At the HSE12 level, I substituting for Te (4-fold site) in Sc3Te4 (space group Pbam) (1 in 16) shows a density of states within about 0.4 eV of the Fermi energy of 0.254 states/eV per atom.
At the SOGGA level, Ni₃Co₈ (space group C2/m, monoclinic) (remark: doubtful: it includes the strain energy of another functional's geometry) shows a formation energy per atom of 0.01 eV per atom.